Simulation summary

orthorhombic perovskite lanthanum gallate was studied in derived from the RPA on the volume (on PBEsol's orbitals), where its density calculated in the random-phase approximation equals 7.20 g cm⁻³. In the lab, it shows a density of 7.208 g/cm³ (perovskite, from unit-cell volume). Within derived from the RPA on the volume (on PBEsol's orbitals), tetragonal Cs3Zn2F7 (I4/mmm) is found to have a density calculated in the random-phase approximation of 5.25 g cm⁻³.